DFT results

trigonal S2Se2TiZr in #164, periodic 2/2 multilayer
functional: PBE+D3(BJ)
volume: 21.3 Å³/atom

IrPt in P-3m1, 2 + 2 superlattice
functional: SCAN
density of states within about 0.4 eV of the Fermi level: 1.256 states/eV per atom

hexagonal Fe2SbTe in #187
functional: MACE-MPA-0 (machine-learned potential)
formation energy: 0.03 eV/atom

hexagonal Ba3BiP in #194
functional: PBE+D4
formation energy: -0.86 eV/atom

monoclinic FeCoPd2B4 (iron cobalt palladium boride) in #6
functional: DFT-LDA
volume: 8.7 Å³/atom

orthorhombic B2NbO8Ta in #51, periodic 2/2 multilayer
functional: PBE0@PBE
theoretical band gap: 5.70 eV

monoclinic CdMgPbTe4Zn in #8, periodic 2/2 multilayer
functional: HSE06 hybrid DFT
theoretical band gap: 1.93 eV

trigonal BInPSb in #156
functional: DFT-LDA
formation energy: 0.14 eV/atom

STeW, isolated sheet, 180°-twisted bilayer with S in the hollow position
functional: PBE+D3(BJ)
binding energy of the two layers: 0.532 J/m²

orthorhombic AlAs2GaIn2N2 in #25, periodic 1/1 multilayer
functional: BLYP
density of states within about 0.4 eV of the Fermi level: 0.230 states/eV per atom

orthorhombic KNaLi2Te2 (potassium sodium lithium telluride) in #51, periodic 1/1 multilayer
functional: MACE-MPA-0+D3(BJ) (machine-learned potential)
volume: 25.8 Å³/atom

InS, sheet, two layers, turned 180°, S over a hollow
functional: PBE+D3(BJ)
binding energy of the two layers: 0.289 J/m²

tetragonal intermetallic NiCuAl2 in #123
functional: PET-OMat-S (machine-learned potential)
shear modulus (Hill average): 55.76 GPa
Young's modulus (Hill average): 147.3 GPa
elastic constant C11: 170.2 GPa
elastic constant C12: 123.0 GPa
elastic constant C13: 121.2 GPa
elastic constant C33: 162.9 GPa

CaCl2 (calcium chloride), isolated sheet, bilayer, 0° twist, Cl atop Cl
functional: PBEsol+D3(BJ)
ionization energy: 8.04 eV

Ga2Al2Se3S3 in P1, 2 + 2 superlattice
functional: GGA-PBE
formation energy: -0.78 eV/atom

orthorhombic GeSiW in #63
functional: DFT-LDA
volume: 14.0 Å³/atom